Calculated properties

Task: estimate the r²SCAN, with a whole hole result for CCl2F2 [Fdd2] (element: C, hole: whole).
Answer: position of the first maximum in the first derivative of the full-core-hole C K-edge XAS spectrum 292.0 eV, energy of the first absorption maximum at the carbon K edge in the full-core-hole (FCH) approximation 292.4 eV, X-ray absorption cross section at the first maximum of the carbon K edge in the full-core-hole approximation 9.821 Mb and position of the carbon K-edge absorption maximum in the full core-hole (FCH) approximation 294.2 eV